{"formula": "Ni(iPr-amd)2 adsorbed on Al/Ni-terminated NiAl(110) precovered with 1.8 CH3CH(CH2)CH3 per nm²", "case": "1.64 nm² cell, iPr-amd: N,N'-diisopropylacetamidinate", "xc": "r²SCAN+rVV10//rev-vdW-DF2", "remark": "the same calculation in rev-vdW-DF2 missed its lab check on clean surfaces", "adsorption energy E_ads (negative = bound) [eV]": -1.78, "adsorption energy penalty vs. the clean surface (positive = weaker binding) [eV]": 0.45}